Formula  Symmetry  Case  Theory  Result
LaIn₂Bi  P4/mmm, no. 123  -  r²SCAN+rVV10  shear modulus 24 GPa; Young's modulus 64 GPa
MnCo₃  Fm3̄m, no. 225  -  r2SCAN  density 8.36 g/cm³; energy above competing phases 18 meV/atom; cohesive energy 4.45 eV/atom; states at Fermi level 0.65 per eV per atom
HfMoAl₆  P4/mmm, no. 123  -  r2SCAN  volume 16 Å³/atom
Rb2CdO2  Pbcn  (211) surface  r2SCAN  surface energy 0.4 J/m2